DFT results

With vdW-DF-C09, we obtain for RbLiZnF₆ (P312, trigonal) a C33 of 32.11 GPa, a C44 of 13.99 GPa, a polycrystalline Poisson's ratio ν (Hill average) of 0.411, a longitudinal sound speed in the polycrystalline material of 3.261 km/s, an isotropic aggregate V_S of 1.268 km/s and an elastic-constant Debye temperature T_D of 172.1 K.
With SCAN, we obtain for MgAl2Se4 (Fd-3m) (remark: doubtful: it includes the strain energy of another functional's geometry) a formation energy per atom of -1.10 eV atom⁻¹.
Calculations on LaHfPd₂Ga₂ (P3̄m1, trigonal) with r²SCAN yield a density ρ of 9.176 g/cm3, a mean distance to the closest neighbouring atom of 2.738 Å, a unit cell dimension a of 4.416 Å, a length of lattice vector c of 7.177 Å and a mean distance d_avg of the 12 nearest atoms from the Hf site of 2.910 Å.
With PET-OMat-S (machine-learned potential), we obtain for Co2P2SeS (P21) a Hill-averaged shear modulus G_H of 106.8 GPa, a polycrystalline Young's modulus (Hill) of 255.6 GPa, a highest Gamma-point phonon wavenumber of the calculated cell of 433.2 cm⁻¹, a mixing energy relative to CoPSe and CoPS in the P213 structure of 14.27 meV/atom, a polycrystalline Poisson's ratio ν (Hill average) of 0.197 and a longitudinal sound speed in the polycrystalline material of 6.991 km/s.
Calculations on Sc2InGaN4 (Cmmm) with r²SCAN yield an incompressibility of 200 GPa.
Calculations on ZrTiSi₂O₈ (C222, orthorhombic) with GAM yield a formation energy per atom of -2.42 eV atom⁻¹.
With r2SCAN+D3(BJ), we obtain for Mo₃SnS₇Te (P3m1, trigonal) (+1% uniaxial strain along [1-100], other dimensions held) (remark: without LO-TO splitting) a highest optical phonon frequency at Γ of 445 cm⁻¹.
Calculations on GaB2N2P (I-4m2) (at 6 GPa) with M08-HX yield a theoretical energy gap of 4.44 eV.
Calculations on Pd3InSnBi (R3) with PBEsol yield a lowest zone-center optical phonon frequency (negative if imaginary) of 47.88 cm⁻¹.
With rVV10, we obtain for TeCl₃ (Cm, monoclinic) (remark: without LO-TO splitting) a highest optical phonon frequency at Γ of 294 cm⁻¹.
With r²SCAN, we obtain for Sn2SeS3 (R-3m) (remark: without LO-TO splitting) a highest optical phonon frequency at Γ of 312 cm⁻¹.
Calculations on MgHgTe2 (Amm2) with HSE06 yield a formation energy per atom of -0.59 eV atom⁻¹.
With HISS, we obtain for Sc₃IrRuTl (I4/mmm, tetragonal) a mean atomic volume of 18.4 A^3/atom.
Calculations on MgSnSe₂ (P3̄m1, trigonal) with r²SCAN yield a mean atomic volume of 24.3 A^3/atom.
With r²SCAN, we obtain for InGaAs2 (R3m) (remark: without LO-TO splitting) a highest optical phonon frequency at Γ of 261 cm⁻¹.
Calculations on Ca₂Rh₃Al (R3̄m, rhombohedral) with PBEsol yield a mean atomic volume of 17.4 A^3/atom.
Calculations on MgCd3S4 (R3m) with HISS yield a lowest zone-center optical phonon frequency (negative if imaginary) of 37.41 cm⁻¹.
With PBEsol+DMFT, we obtain for Ru₂ZrN (Cmmm, orthorhombic) a maximum long-time d-shell magnetic moment in the paramagnetic phase of 0.105 μB, a max. instantaneous d moment of 1.596 μB and a quasiparticle mass enhancement factor m*/m_b of 1.123.
Calculations on Gd₂Cu₂GeSn (P6̄m2, hexagonal) with r²SCAN yield a C13 of 57.15 GPa, a C33 of 90.05 GPa, a C44 of 54.52 GPa, a largest local spin magnetic moment μ_spin of 7.089 μB, a polycrystalline Poisson's ratio ν (Hill average) of 0.253 and a longitudinal sound speed in the polycrystalline material of 4.243 km/s.
Calculations on CaCoCu₂O₄ (P4/mmm, tetragonal) with r²SCAN yield a net magnetic moment μ of 0.33 μB/atom.
With LDA, we obtain for RbInI₂ (C2/c, monoclinic) (remark: doubtful) a harmonic average of the effective mass of holes over crystal directions of 0.364 m₀ and a highest Gamma-point phonon wavenumber of the calculated cell of 110.6 cm⁻¹.
With evGW@r2SCAN, we obtain for Mg₆ZrTe₈ (Fm3̄m, cubic) a theoretical energy gap of 1.33 eV.
With PBEsol, we obtain for In₆Al₂N₅As₃ (Cm, monoclinic) a mean atomic volume of 17.8 A^3/atom.
With PBEsol, we obtain for CaIn₂TiO₆ (R3, rhombohedral) (remark: doubtful) a harmonic average of the effective mass of holes over crystal directions of 3.717 m₀.